Calculated properties

formula; symmetry; case; theory; result
Ta₅Mo₄; P3̄m1, no. 164; Mn replacing Mo (MnMo) (next to 8 Ta), substitution level 1/16; r2SCAN+SOC; density of states within about 0.4 eV of the Fermi level 0.759 states/eV per atom
Ga4Al4N5As3; Cm; -; vdW-DF-cx; density of states within about 0.4 eV of the Fermi level 0.071 states/eV per atom
Mn₂CoAl₂B₂; Cmmm, no. 65; Cu replacing Co (CuCo), substitution level 1/5; PBEsol; "density of states within about 0.4 eV of the Fermi level 0.573 states/eV per atom; spin polarisation near the Fermi level 7.39 %; net spin moment of the cell 2.836 μB; largest spin moment on one atom 0.303 μB"
Mg₂Pt₉Ag; P4/mmm, no. 123; -; r2SCAN+SOC; density of states within about 0.4 eV of the Fermi level 0.759 states/eV per atom